First-principles data

HSE06 hybrid DFT predicts that MgHg5Se2Te4 (Cm) (at 2 GPa) has a calculated smallest direct gap of 0.317 eV.

DFT-LDA gives GeInTe2 (R-3m) (uniaxial [1-100] strain of -1%) a volume of 27.0 Å³ per atom.

HSE06+D3(BJ) gives InS (R-3m) (-3% biaxial strain parallel to (0001)) a calculated band gap of 2.23 eV. In the lab, unstrained InS (β, orthorhombic, Pnnm) shows a band gap of 2.07 eV (indirect).

WC predicts that PtV6Zn (Pm-3) has a density of states within about 0.2 eV of the Fermi level of 1.364 states/eV per atom.

DFT-LDA gives CdHgMgO4Sn (Cm) (remark: doubtful: it includes the strain energy of another functional's geometry) an energy of formation of -1.52 eV per atom.

r2SCAN meta-GGA gives Ge2NiY (Amm2) a density of 6.002 g/cm³, a mean distance to the nearest neighbour of 2.441 Å, a lattice constant a of 4.059 Å, a lattice constant b of 6.107 Å, a lattice constant c of 6.537 Å and a mean distance from the Ge site to its first shell of neighbours of 2.243 Å.

r2SCAN meta-GGA gives Br6MgSn (R-3) (-1.5% biaxial strain parallel to (0001)) a lattice constant a of 6.550 Å, a lattice constant c of 18.28 Å, a density of 4.566 g/cm³, a mean distance to the nearest neighbour of 2.644 Å, a shortest distance from Sn to its first shell of neighbours of 2.637 Å and a longest distance from Sn to its first shell of neighbours of 2.637 Å.

HSE06 hybrid DFT predicts that In2Ga2AsP3 (R3m) has an energy of formation of -0.24 eV per atom.

DFT (PBEsol) gives InN2Sc (P3m1) (uniaxial [1-100] strain of -3%) an energy relative to the unstrained cell of 5.679 meV/atom and a uniaxial stress, positive in tension of -3.927 GPa.

HLE17 predicts that Rh2O3(II)-type In2O3 (-1.5% biaxial strain parallel to (010)) has a calculated band gap of 1.90 eV. Experiment gives unstrained In2O3 (Ia-3) a band gap of 2.8 eV (indirect).

AFQMC gives MoS2 (P-6m2) a cohesive energy of 5.265 eV/atom. In the lab, MoS2 (P63/mmc) shows a cohesive energy of 5.18 eV per atom.

MS0 predicts that GaInSb6Y4 (Cm) has a calculated band gap of 0.00 eV.

r2SCAN meta-GGA predicts that Cl2CuNNa4 (Immm) has an energy of formation of -1.03 eV per atom.

PET-MAD-S 1.6 (machine-learned potential) gives PbSeTe4Zn4 (I4/mmm) a lowest optical phonon at the zone centre (negative if imaginary) of -67.53 cm⁻¹.

HSE06 hybrid DFT gives Rb2ThPbSeS3 (Pm) a calculated smallest direct gap of 2.787 eV, a shear modulus (Hill average) of 20.88 GPa, a Young's modulus (Hill average) of 52.57 GPa, a Poisson's ratio (Hill average) of 0.259, a longitudinal speed of sound in a polycrystal of 3.503 km/s and a transverse speed of sound in a polycrystal of 1.999 km/s.

HSE12s+SOC predicts that Au3SiSr2 (Pmm2) has a volume of 25.0 Å³ per atom.